Hf$_2$TiSnSe$_8$ (C2/m, monoclinic)
functional: r2SCAN+D3(BJ)
average distance between Sn and its 6 nearest neighbours: 2.695 Å
average distance between Ti and its 6 nearest neighbours: 2.587 Å